DFT results

Compound & Symmetry & System & Functional & Change in net magnetic moment per vacancy [Bohr magnetons] \\
\hline
Cd2Zn2TeSe3 & C2, no. 5 & neutral vacancy on the Zn sublattice & r²SCAN & 1.05 \\